Simulation summary

When Ag$_{3}$Ca$_{6}$Si$_{5}$ (Cm) is calculated with DFT (r2SCAN), the 11 component of the elastic stiffness tensor in Voigt notation is 92.5 GPa, the 12 component of the elastic stiffness tensor in Voigt notation is 37.5 GPa, the 13 component of the elastic stiffness tensor in Voigt notation is 36.2 GPa, the 22 component of the elastic stiffness tensor in Voigt notation is 110 GPa, the 23 component of the elastic stiffness tensor in Voigt notation is 30.2 GPa and the 33 component of the elastic stiffness tensor in Voigt notation is 112 GPa.